phonons alone in PBEsol, at 300 K run on ScNbC2 (R-3m) finished: mean free path of electrons at 300 K = 14.6 nm